| compound | space group | method | result |
|---|---|---|---|
| TiPtCu | P-6m2 | r2SCAN+SOC | density of states within about 0.2 eV of the Fermi level 0.910 states/eV per atom; mean Fermi velocity 4.102 10⁵ m/s |
| tetragonal AgTl3As2Se2 | P-4m2, #115 | PET-OMAD-S (machine-learned potential) | shear modulus (Hill average) 16.74 GPa; Young's modulus (Hill average) 44.81 GPa; elastic constant C11 75.48 GPa; elastic constant C12 25.68 GPa; elastic constant C13 39.28 GPa; elastic constant C33 57.60 GPa |